Simulation summary

r²SCAN+rVV10 gives the reaction O-WCl4* + N2H4 → O-WCl3(NHNH2)* + HCl (co-reactant's ligand exchange; following O-H* + WCl5 → O-WCl4* + HCl; the grafted W is bonded to one O and one OH of the surface) on hydroxylated α-cristobalite SiO$_2$(101) with 4.9 single silanols per nm² (in-plane supercell area 1.63 nm²) (remark: the saddle may be that of another motion) a Bader charge on the reacting O atom in the transition state of -1.49 e, a Bader charge on the reacting W atom in the transition state of 2.39 e, a Bader charge on the reacting Cl atom in the transition state of -0.27 e and a Bader charge on the reacting N atom in the transition state of -0.72 e.